First-principles data

According to HSE, Nb3Rh (Pm-3n) has an electronic density of states near the Fermi level (within about 0.2 eV) of 0.339 states/eV per atom.
According to rMS-RPBEl, Cu4CoAl5 (P4/mmm) has an electronic density of states near the Fermi level (within about 0.2 eV) of 0.221 states/eV per atom, a spin polarization ratio near the Fermi energy of 4.74 % and a maximum spin magnetic moment on a single atom of 0.831 μ_B.
According to AM05, IrCu₂Al₄ (Cmmm) (at 6 GPa) has an electronic density of states near the Fermi level (within about 0.2 eV) of 0.240 states/eV per atom.
At the MS-B86bl level, Ba2IrO4 (I4/mmm) shows an electronic density of states near the Fermi level (within about 0.2 eV) of 0.542 states/eV per atom.